| Crystal | System | Theory | Remark | Result |
|---|---|---|---|---|
| bare α-quartz SiO2(0001), closed by siloxane bridges | etch step (*O)SiF3 + HF(g) → *OH + SiF4(g) (HF breaking the last Si-O back bond; once the site has reacted with 3 HF), 1.44 nm² cell | transition-state theory on r2SCAN+rVV10 | this method missed its lab check on barriers | log10 of the forward rate per vacant site (s⁻¹) from the gas at a reactant partial pressure of 1 Torr and 25 °C -8.2; log10 of the forward rate per vacant site (s⁻¹) from the gas at a reactant partial pressure of 1 Torr and 250 °C -3.8; log10 of the forward rate per vacant site (s⁻¹) from the gas at a reactant partial pressure of 1 Torr and 600 °C -1.4; decadic logarithm of the barrier-crossing rate constant in s⁻¹ from the adsorbed state at 25 °C -2.6; decadic logarithm of the barrier-crossing rate constant in s⁻¹ from the adsorbed state at 250 °C 3.7; decadic logarithm of the barrier-crossing rate constant in s⁻¹ from the adsorbed state at 600 °C 7.1 |
| otherwise hydrogen-terminated Si(001) 2x1 surface with rebonded SB-type steps | reaction SiH3CH3(g) → SiH3* + CH3* (dissociative adsorption) at the two atoms of the upper terrace's last dimer (bare Si and bare Si), 4.73 nm² cell | transition-state theory on HSE06-D3(BJ)//r2SCAN+rVV10 | r2SCAN+rVV10 missed its lab check on barriers; a bare dimer is flat rather than buckled in some state | log10 of the rate in s⁻¹ per unoccupied site for gas-phase reactant at 1 Torr crossing the barrier at 400 °C -4.7; log10 of the rate in s⁻¹ per unoccupied site for gas-phase reactant at 1 Torr crossing the barrier at 600 °C -3.2; log10 of the rate in s⁻¹ per unoccupied site for gas-phase reactant at 1 Torr crossing the barrier at 800 °C -2.2; log10 of the rate in s⁻¹ per unoccupied site for gas-phase reactant at 1 Torr crossing the barrier at 1000 °C -1.5; log k (base 10, s⁻¹) referenced to the adsorbed state, T = 400 °C 3.2; log k (base 10, s⁻¹) referenced to the adsorbed state, T = 600 °C 5.2 |